DFT results

SnZr3 in Fm-3m, neutral tin-site vacancy, 32-atom cell; PBEsol; DOS within ~0.4 eV of E_F: 1.296 states/eV per atom
Zr3CN in R-3, (0001)-oriented surface, 15.8 Å film; PBEsol; DOS within ~0.2 eV of E_F: 0.688 states/eV per atom
hcp Co in P63/mmc, Ag substituting for Co, under -1.2% of biaxial strain in the (0001) plane, 6.25% Ag; PBEsol; DOS within ~0.4 eV of E_F: 0.990 states/eV per atom; spin polarisation of the electronic states near the Fermi level: -50.96 %; total spin magnetic moment of the cell: 23.45 Bohr magnetons; maximum atom-resolved spin moment: 1.583 Bohr magnetons
Ba2BiSbO4Cl2 in Amm2, neutral O vacancy, 30-atom cell, from the pure elements; PBEsol+D3 (remark: doubtful: it includes the strain energy of another functional's geometry); ΔE_f: 3.81 eV
CdSb2 in Pna2_1, (1 0 0)-oriented surface, 5.7 Å film; r2SCAN; surface energy: 0.26 J/m2
ordered AlP0.5As0.5 in R3m, germanium-for-arsenic substitution, under -1.2% of biaxial strain in the (0001) plane ({111} on the underlying cubic axes), 14.3% Ge; PBEsol; unit-cell parameter a: 3.894 Å; lattice parameter c: 19.57 Å; mean dopant–neighbour distance over the 4 closest atoms: 2.425 Å; relative change in volume per atom: 0.730 %
Y2O3 in P21/m; revTPSS (remark: doubtful: it includes the strain energy of another functional's geometry); ΔH_f: -3.57 eV atom⁻¹ [experimental value: Y2O3 (C-type (bcc), Ia-3): formation enthalpy = -1906 kJ/mol (298.15 K)]
ZrSiC2 in R3m, neutral carbon-on-silicon antisite defect, 28-atom cell; HSE06; calculated largest spacing between adjacent energy levels near the Fermi level: 1.576 eV; calculated electronic gap between occupied and empty levels: 1.576 eV
In4CuAu in I422, (1 0 0)-oriented surface, 13.6 Å film; vdW-DF-cx; WF: 3.94 eV
rock-salt LaSb in Fm-3m, neutral hydrogen interstitial, 32-atom cell, Sb-rich; MACE-MPA-0 (machine-learned potential); ΔE_f: 0.47 eV
GeSe2, Bi substituting for Ge in a sheet, 1 in 12; PBE; substitutional energy: 0.17 eV
VHf2C3 in C2/m, (1 0 0)-oriented surface, 13.5 Å film; PET-OMat-S (machine-learned potential); surface energy: 1.54 J/m2
ordered Zr0.5Ti0.5Si in Pmc2_1, (0 1 0)-oriented surface, 10.3 Å film; PET-MAD-S 1.6 (machine-learned potential); surface energy: 2.38 J/m2
orthorhombic NiGe in Pnma, (010) surface, 5.2 Å film; PBEsol; WF: 4.58 eV
Ga4AlAs4Sb in Imm2, (100) surface, 8.3 Å film; PBEsol; ionization potential (IP): 4.74 eV
VWSe2S2, two-dimensional crystal; PW91 (remark: doubtful); WF: 5.60 eV
α-MoSi2 in I4/mmm, (001) surface, 15.6 Å film; r2SCAN; DOS within ~0.2 eV of E_F: 0.188 states/eV per atom
Zn5S3TeSe in P1; Stillinger-Weber (force field); enthalpy of mixing ΔH_mix from the C2 end members Zn5S3Se2 and Zn5S3Te2: 5.234 meV/atom
ZnMg2O3 in P-3m1, (10-10)-oriented surface, 10.4 Å film; PBEsol; EA: 3.84 eV
CuAu2Pt3 in C2/m; EAM (force field); K_0: 224 GPa
BiPb in P2_1/m, (0 1 0)-oriented surface, 4.5 Å film; PBEsol; surface energy: 0.30 J/m2
B20 CoGe in P213, (001) surface, 4.6 Å film; PET-OMat-S (machine-learned potential); surface energy: 1.24 J/m2
calcite-type InBO3 in R-3c, neutral In vacancy, 40-atom cell; PBE; total spin magnetic moment of the cell: 3 Bohr magnetons; maximum atom-resolved spin moment: 0.184 Bohr magnetons
DyLaCdZn in F-43m, (110) surface, 5.2 Å film; LDA; magnetic moment: 1.18 μ_B/atom